Computed values

PbSnCSe in P3m1, trigonal by MACE-MPA-0 (machine-learned potential) (remark: doubtful: it includes the strain energy of another functional's geometry) → formation energy 0.55 eV atom⁻¹